## YFe2GeP (space group I4mm)
r²SCAN results
remark: without LO-TO splitting
top optical phonon: 421 cm-1

## NaSrVF6 (space group P312), neutral F vacancy, 27-atom cell
r²SCAN results
largest shift of a host atom: 0.394 Å